Computed values

When chlorine interstitial at the 90° Shockley partial in Si (space group Fd-3m) (Burgers vector 1/6⟨112⟩, line along ⟨110⟩, glide plane (111), core structure: glide set, with the single-period reconstruction, one defect per 15.4 Å of line) is calculated with DFT (r2SCAN), the shortest interatomic distance to Cl at the core in charge state +1 is 2.17 Å, the net atomic charge of Cl at the dislocation core from Löwdin population analysis, charge state +1 is 0.00 e, the distance of the lowest-energy site from the dislocation core centre, charge state +1 is 1.2 Å and the excess Voronoi volume of its most stable site in the clean dislocation core, for charge state +1 is 1.2 %.